{"formula": "monoclinic RhAl4", "sg": "C2/c", "xc": "r2SCAN", "ρλ product along the least favorable axis [×10⁻¹⁶ Ω m²]": 35.9}
{"formula": "SrPd3Bi2", "sg": "C2/m", "xc": "r2SCAN", "ρλ product along the least favorable axis [×10⁻¹⁶ Ω m²]": 32.9}
{"formula": "hexagonal Zr5ZnBi3", "sg": "P63/mcm", "xc": "r2SCAN", "ρλ product along the least favorable axis [×10⁻¹⁶ Ω m²]": 31.3}
{"formula": "CoNi", "sg": "C2/m", "xc": "r2SCAN", "ρλ product along the least favorable axis [×10⁻¹⁶ Ω m²]": 8.49, "degree of transport spin polarisation [%]": 60}
{"formula": "Y2TiPt4Al3", "sg": "P-4m2", "xc": "r2SCAN", "ρλ product along the least favorable axis [×10⁻¹⁶ Ω m²]": 377}
{"formula": "monoclinic ordered Sc3PSe0.5S1.5", "sg": "C2/m", "xc": "r2SCAN", "ρλ product along the least favorable axis [×10⁻¹⁶ Ω m²]": 25.7}
{"formula": "trigonal LiAc3Fe2O9", "sg": "P-3m1", "xc": "r2SCAN+U", "ρλ product along the least favorable axis [×10⁻¹⁶ Ω m²]": 177, "degree of transport spin polarisation [%]": 100}
{"formula": "Hf3Rh4Zn", "sg": "R-3m", "xc": "r2SCAN", "ρλ product along the least favorable axis [×10⁻¹⁶ Ω m²]": 10.7}
{"formula": "trigonal TaNbCS2", "sg": "P3m1", "xc": "r2SCAN+rVV10", "ρλ product along the least favorable axis [×10⁻¹⁶ Ω m²]": 204}
{"formula": "monoclinic Y3CoGa", "sg": "C2/m", "xc": "r2SCAN", "ρλ product along the least favorable axis [×10⁻¹⁶ Ω m²]": 68.8}
{"formula": "Y2ScP3", "sg": "P-3m1", "xc": "r2SCAN", "ρλ product along the least favorable axis [×10⁻¹⁶ Ω m²]": 74.4}
{"formula": "monoclinic Au4AlSn", "sg": "C2/m", "xc": "r2SCAN", "ρλ product along the least favorable axis [×10⁻¹⁶ Ω m²]": 15.5}